{"formula": "half-Heusler PtHfGe", "xc": "DFT (LDA)", "remark": "doubtful: it includes the strain energy of another functional's geometry", "formation energy [eV per atom]": -1.00}
{"formula": "TiNbPtAl3", "sg": "Amm2", "xc": "OFR2", "formation energy [eV per atom]": -0.65}